Calculated properties

compound	system	functional	remark	core-level Zr 3d5/2 binding-energy shift (relative to the substrate's own line) [eV]
bare monoclinic ZrO2(-111)	surface Zr atom (bonded to 6 O and H; 1.4 Å below the adsorbate-free surface's top heavy atom; one of 3 alike) beside intact adsorbed Si2H6, coverage 0.75 per nm²	PBEsol ΔSCF on r2SCAN+rVV10 geometries	its lab check passed, but had no case like this; at best metastable, as a reacted form is lower; less sure, as electrons probably drifted into a level that the hole pulls down; less sure for a transition metal in a compound	-0.11